DFT results

formula  space group  case  method  result
MgTi2O4 spinel  Fd-3m  [111] axis strained uniaxially by +2.4%  DFT-PBEsol  density of states within about 0.4 eV of the Fermi energy 0.589 states/eV per atom; strain energy 3.409 meV/atom; σ (uniaxial, tension positive) 4.463 GPa
cubic Hf4Ni7Ge6  Im-3m  at 2.5 GPa  DFT-r2SCAN  density of states within about 0.4 eV of the Fermi energy 0.718 states/eV per atom
tetragonal CrPt12Zn3  P4/mmm  -0.5% equibiaxial strain in (001)  DFT-PBEsol  density of states within about 0.4 eV of the Fermi energy 0.806 states/eV per atom; spin polarization near the Fermi level 16.46 %; maximum spin magnetic moment on a single atom 2.168 Bohr magnetons; strain energy 0.659 meV/atom; half-trace of the in-plane stress tensor (compression negative) -1.569 GPa
monoclinic La4OsRhFe2Si8  Cm  +1% equibiaxial strain in (001)  DFT-r2SCAN  density of states within about 0.4 eV of the Fermi energy 0.463 states/eV per atom; strain energy 2.779 meV/atom; half-trace of the in-plane stress tensor (compression negative) 2.434 GPa